At the r²SCAN+rVV10 level, the reaction GaCH3(g) + H* → GaH(CH3)* (insertion in a surface bond) at a surface Ge atom next to Ge on H-passivated Si(001)-2×1 (calculated in a cell of 2.36 square nanometers) (remark: not checked against measurements) shows a forward barrier from the adsorbed state of 0.65 eV, a transition-state energy relative to the separated reactants of -0.03 eV and an E_a,rev of 1.51 eV. At the HSE06-D3(BJ)//r²SCAN+rVV10 level, the etch step (*Ge)2(*GeH)Ge(SH) + HCl(g) → (*Ge)(*GeH)GeCl(SH) + *GeH (HCl breaking the Ge-Ge back bond) on Ge(100)-(2×1), with one SH and one H on each dimer, and every SH on the same side of the row (at a site where one Ge atom starts bonded to S at 2.26, Ge at 2.45, Ge at 2.46, Ge at 2.50 Å, 1.28 nm² cell) (remark: r2SCAN+rVV10 missed its lab check on barriers; a lower path may exist) shows an activation energy E_a, referenced to the adsorbed state of 1.42 eV, a transition-state energy relative to the separated reactants of 1.09 eV, a reverse reaction barrier of 0.64 eV and an E_a,overall (largest rise from any state to a later one) of 1.42 eV. At the rev-vdW-DF2//r²SCAN+rVV10 level, the etch step *AlCl + HCl(g) → *AlCl-Cl + H (on 1 O) (HCl splitting its H-Cl bond) on chlorinated α-Al2O3(0001) (terminal Cl: 5.1 nm⁻², bridging OH: 5.1 nm⁻²) (computational cell spanning 1.37 nm² in the surface plane) (remark: not checked against measurements; a lower path may exist) shows a forward barrier from the adsorbed state of 0.68 eV, a transition-state energy relative to the separated reactants of 0.49 eV, an E_a,rev of 0.52 eV and an overall activation barrier ΔE‡ (largest uphill difference between any state and a subsequent one) of 0.68 eV. At the HSE06-D3(BJ)//r²SCAN+rVV10 level, the reaction O-H* + SiH2(NEt2)2 → O-SiH2(NEt2)* + HNEt2 (first ligand exchange) on hydroxylated monoclinic ZrO2(-111) with 2.3 terminal OH, 2.3 bridging OH and 2.3 H2O per nm² (cell cross-section 1.33 nm² parallel to the surface) (remark: r2SCAN+rVV10 missed its lab check on barriers; a higher saddle may lie on the way; the saddle covers only part of the step) shows an activation energy from an intermediate of 0.27 eV, a transition-state energy relative to the separated reactants of -1.35 eV, a ΔE‡_rev (adsorbed products) of 0.24 eV and an effective energy barrier including the desorption step (largest climb from any state to any later state) of 0.64 eV. According to RPBE//r²SCAN+rVV10, the etch step (*O)SiF3 + HF(g) → *OH + SiF4(g) (HF breaking the last Si-O back bond; once the site has reacted with 2 HF) on α-cristobalite SiO2(101) with 4.9 NH2 per nm² (computational cell spanning 1.63 nm² in the surface plane) (remark: r2SCAN+rVV10 missed its lab check on barriers; the surface is metastable, as it has a lower form) has a forward barrier from the adsorbed state of 1.41 eV, a transition-state energy relative to the separated reactants of 0.96 eV and a ΔE‡_rev (adsorbed products → TS) of 1.02 eV. At the HSE06-D3(BJ)//r²SCAN+rVV10 level, the reaction N-H* + GeF4 → N-GeF3* + HF (first ligand exchange) on β-Si3N4(0001) with 6.0 NH2 and 6.0 NH per nm² (1.50 nm² cell) (remark: r2SCAN+rVV10 missed its lab check on barriers) shows a forward barrier from the adsorbed state of 0.97 eV, a transition-state energy relative to the separated reactants of -0.46 eV, a ΔE‡_rev (adsorbed products → TS) of 0.24 eV and an overall E_a (max. rise from any state to a later state, incl. desorption) of 0.97 eV. According to RPBE//r²SCAN+rVV10, the reaction Si2H6(g) → SiH3* + SiH3* (dissociative adsorption; SiH3 goes to the N atom and SiH3 to the Al atom) at two bonded surface atoms (bare Al and bare N) on AlN(11-20) (clean surface) (calculated in a cell of 1.07 square nanometers) (remark: r2SCAN+rVV10 missed its lab check on barriers; a higher saddle may lie on the way) has a forward barrier from the adsorbed state of 0.35 eV, a transition-state energy relative to the separated reactants of -0.21 eV and an E_a,rev of 0.79 eV. According to HSE06-D3(BJ)//r²SCAN+rVV10, the etch step *OH + *OH → *O + H2O(g) (H2O forming from OH and a neighbouring OH; once the site has reacted with 2 HBr) on WO3(001) (monoclinic phase, bare surface) (simulation cell with a 1.08 nm² cross-section parallel to the surface) (remark: not checked against measurements; the initial surface may have a lower form) has an energy barrier of 0.75 eV and a barrier for the reverse step, starting from the adsorbed products of 1.14 eV. At the RPBE//r²SCAN+rVV10 level, the etch step SOCl2(g) → Cl (on 2 In) + SOCl (on 1 In and 1 O), with the surface's In-O parted (SOCl2 breaking its S-Cl bond) on In2O3(111) (bixbyite, Ia-3, clean surface) (computational cell spanning 1.78 nm² in the surface plane) (remark: not checked against measurements) shows a forward barrier from the adsorbed state of 0.18 eV, a transition-state energy relative to the separated reactants of 0.18 eV and an E_a,rev of 1.60 eV. According to rev-vdW-DF2//r²SCAN+rVV10, the etch step SF4(g) → F (on 3 Mo) + SF3 (near the surface, with no covalent bond to it) (SF4 breaking its S-F bond) on monolayer MoS2 with top-side S vacancies at one per 16 top S sites (computational cell spanning 1.40 nm² in the surface plane) (remark: not checked against measurements; the path was followed in a higher electronic state) has a forward barrier from the adsorbed state of 0.61 eV, a transition-state energy relative to the separated reactants of 0.31 eV, an E_a,rev of 1.04 eV and an overall activation barrier ΔE‡ (largest uphill difference between any state and a subsequent one) of 0.61 eV. At the r²SCAN+rVV10 level, the reaction O-H* + Ti(NMe2)4 → O-Ti(NMe2)3* + HNMe2 (first ligand exchange) on Si(111), with one OH on each top Si atom (1.15 nm² cell) (remark: this method missed its lab check on barriers; the saddle may be that of another motion) shows an activation barrier from an intermediate of 0.09 eV, a transition-state energy relative to the separated reactants of -0.84 eV, a ΔE‡_rev (adsorbed products → TS) of 1.10 eV and an overall E_a (max. rise from any state to a later state, incl. desorption) of 0.57 eV. According to RPBE//r²SCAN+rVV10, the reaction N2H4 → NHNH2* + H* (dissociative adsorption) on bare rutile TiO2(110) (1.15 nm² cell) (remark: r2SCAN+rVV10 missed its lab check on barriers; sensitive to the slab's thickness) has an E_a (relative to the adsorbed state) of 0.72 eV, a transition-state energy relative to the separated reactants of -0.05 eV and an E_a,rev of 0.13 eV. At the RPBE//r²SCAN+rVV10 level, the reaction O-H* + O-Zr(NMe2)3* → (O)2Zr(NMe2)2* + HNMe2 (later ligand exchange; following O-H* + Zr(NMe2)4 → O-Zr(NMe2)3* + HNMe2; the grafted Zr is bonded to two O and one OH of the surface) on (001) surface of monoclinic HfO2, hydroxylated with 7.6 bridging OH per nm² (calculated in a cell of 1.06 square nanometers) (remark: r2SCAN+rVV10 missed its lab check on barriers) shows an E_a of 0.42 eV, a ΔE‡_rev (adsorbed products → TS) of 1.18 eV and an overall E_a (max. rise from any state to a later state, incl. desorption) of 0.42 eV. According to r²SCAN+rVV10, the reaction NMe2* → MeN=CH2* + H* (ligand's decomposition on a metal; following HNMe2 → NMe2* + H) on bare Ta(110) facet (cell cross-section 1.23 nm² parallel to the surface) (remark: the saddle may be that of another motion; the starting surface has a lower form) has an activation barrier from the start of the path of 0.02 eV. At the rev-vdW-DF2 on r²SCAN+rVV10 geometries level, the reaction Si-O + NH3 → Si-NH2 + H-O of one molecule with one Si-O bond in BSG dielectric containing four boron atoms per 15 silicon atoms (represented by Si30B8O72) (at the bond site of the lowest-energy saddle point identified) (remark: barely checked against measurements; the glass is a bond-switching model; probably about 0.2 eV too low, to judge by coupled cluster on molecules) shows an activation energy relative to the molecule's lowest-energy state next to the bond of 0.55 eV. According to rev-vdW-DF2//r²SCAN+rVV10, the etch step (*Si)3CF + HF(g) → (*Si)2CHF + *SiF (HF breaking the C-Si back bond) on F/4H-SiC(000-1) at a coverage of one F on every surface C site (computational cell spanning 0.98 nm² in the surface plane) (remark: r2SCAN+rVV10 missed its lab check on barriers; on the hexagonally stacked one of this polytype's two terraces; other bonds change too) has a forward barrier from the adsorbed state of 2.93 eV, a transition-state energy relative to the separated reactants of 2.85 eV, an E_a,rev of 0.57 eV and an overall activation barrier ΔE‡ (largest uphill difference between any state and a subsequent one) of 2.93 eV. According to PBE0-D3(BJ) on r²SCAN+rVV10 geometries, the reaction Sn-O + H2O → Sn-OH + H-O of one molecule with one Sn-O bond in amorphous SnO2 (at one 2.04 Å bond picked as typical, with the attacked Sn bonded to 7 O, and the leaving O to 3 Sn at angles of 109° and 133° to the bond) (remark: barely checked against measurements; a learned potential made the glass; other bonds change too; probably about 0.2 eV too low, to judge by coupled cluster on molecules; the search is unsure in glasses with a metal; includes the molecule's move from another atom, where it may react more easily) has an activation energy relative to the molecule's lowest-energy state next to the bond of 1.76 eV. At the HSE06-D3(BJ)//r²SCAN+rVV10 with a ωB97M-V cluster correction level, the reaction H* + Br* → HBr(g) (recombinative desorption) at the two atoms of one dimer (Ge-H and Sn-Br) on otherwise H-passivated Ge(001)-2×1 surface (cell cross-section 2.56 nm² parallel to the surface) (remark: r2SCAN+rVV10 missed its lab check on barriers; no saddle was found) shows an activation energy E_a of 2.24 eV. At the RPBE//r²SCAN+rVV10 level, the reaction InMe2* → InMe* + Me* (further dissociation; following InMe3 → InMe2* + Me*; the grafted In is bonded to one N of the surface) on adsorbate-free TiN(100) (cell cross-section 1.16 nm² parallel to the surface) (remark: not checked against measurements; its electronic state is in doubt; the reference surface relaxed to a lower form) shows an activation energy E_a of 0.03 eV and an E_a,rev of 0.14 eV. At the r²SCAN+rVV10 level, the ligand transfer F* + Hhfac → hfac* + HF, which hands hfac to a top Ga atom (originally bonded to 3 N and 3 F) on GaN(0001) with 0.75 ML F (relative to top-layer Ga) (simulation cell with a 1.40 nm² cross-section parallel to the surface) (remark: this method missed its lab check on barriers; a higher saddle may lie on the way; other bonds change too; the polar slab has an unscreened field) shows an activation energy E_a, referenced to the adsorbed state of 0.44 eV, a barrier for the reverse step, starting from the adsorbed products of 1.07 eV and an overall activation barrier including product desorption (maximum energy increase from any state to a subsequent one) of 1.48 eV. At the rev-vdW-DF2 on r²SCAN+rVV10 geometries level, the reaction Si-O + H2O → Si-OH + H-O of one molecule with one Si-O bond in TiSi2O6 glass (one typical bond, r = 1.61 Å, θ(Si–O–Si) = 155°, nearest neighbors of attacked Si: 4 O, of leaving O: 2 Si) (remark: barely checked against measurements; a learned potential made the glass; other bonds change too; probably about 0.2 eV too low, to judge by coupled cluster on molecules; the search is unsure in glasses with a metal; includes the molecule's move from another atom, where it may react more easily) shows an activation energy relative to the molecule's lowest-energy state next to the bond of 1.60 eV. According to RPBE//r²SCAN+rVV10, the reaction AsH2C(CH3)3(g) + CH3* → AsHC(CH3)3* + CH4(g) (exchange with a surface group; the molecule's H atom bonds to the surface group's C atom, and the rest of the molecule stays on the surface) at a surface Ga atom on otherwise clean GaAs(110) (a neighbouring As bears H, 1.35 nm² cell) (remark: not checked against measurements) has an E_a (relative to the adsorbed state) of 1.22 eV, a transition-state energy relative to the separated reactants of 1.18 eV and a ΔE‡_rev (adsorbed products) of 1.48 eV. According to r²SCAN on r²SCAN+rVV10 geometries, the reaction Ti-O + H2 → Ti-H + H-O of one molecule with one Ti-O bond in SrTiO3 glass (at one 1.84 Å bond picked for a low product, with the attacked Ti bonded to 5 O, and the leaving O to 1 Ti and 4 Sr at angles of 89°, 95°, 105° and 159° to the bond) (remark: barely checked against measurements; a learned potential made the glass; other bonds change too; probably about 0.2 eV too low, to judge by coupled cluster on molecules; the search is unsure in glasses with a metal; reducing the cations instead may be far more favourable; includes the molecule's move from another atom, where it may react more easily; the attacked bond doesn't fully break) has an activation energy relative to the molecule's lowest-energy state next to the bond of 0.90 eV. According to RPBE//r²SCAN+rVV10, the ligand transfer F* + CH3OH → OCH3* + HF, which hands OCH3 to a top Ga atom (originally bonded to 3 F and 2 O) on F-terminated β-Ga2O3(010) (11.6 F/nm²) (simulation cell with a 1.37 nm² cross-section parallel to the surface) (remark: r2SCAN+rVV10 missed its lab check on barriers; the surface is metastable, as it has a lower form) has an activation energy E_a, referenced to the adsorbed state of 1.11 eV, a transition-state energy relative to the separated reactants of 0.18 eV, a barrier for the reverse step, starting from the adsorbed products of 0.72 eV and an overall activation barrier including product desorption (maximum energy increase from any state to a subsequent one) of 1.11 eV.